First-principles data

| formula | system | functional | mean transverse (lateral) stress at maximum normal stress, positive in tension [GPa] |
|---|---|---|---|
| perfect crystal of hcp Ru | 0 K tension perpendicular to (30-31), fixed in-plane lattice, zero shear, smallest oriented cell, no slip possible | DFT (r2SCAN) | 22.3 |